{"compound": "AuInTe2", "space_group": "P3m1", "system": "(11-20)-oriented surface, film thickness 4.6 Å", "method": "DFT-PBE", "surface energy [J m⁻²]": 0.09}
{"compound": "SnSi", "space_group": "Imm2", "method": "r2SCAN+rVV10", "remark": "doubtful: the gap is so narrow that the bands may be crossed or inverted", "computed E_gap [eV]": 0.08}